Computed values

Within TM, PtZn7 (space group Fm-3m) is found to have a calculated E_g of 0.00 eV.
Li3ClI2 (space group Imm2) was studied in GW (G0W0@PBEsol), where its calculated E_g equals 6.21 eV.
Within BEEF-vdW, SrCuTeO6 (space group P-31m) is found to have a calculated E_g of 0.00 eV.
Within DFT (r2SCAN), Hg5CdS3Se3 (space group P3m1) (on the lattice of Hg5ZnS3Se3) is found to have a calculated E_g of 0.00 eV.
Within PBEsol+DMFT, ScNi4Zn (space group F-43m) is found to have a calculated E_g of 0.00 eV.
Al4PAs3 (space group Amm2) was studied in rSCAN, where its calculated E_g equals 1.63 eV.
SnGeTe4 (space group P-42c) was studied in DFT (LDA), where its calculated E_g equals 0.00 eV.
MnFeCo3Ni3 (space group Cccm) was studied in hybrid DFT (HSE06), where its calculated E_g equals 0.00 eV.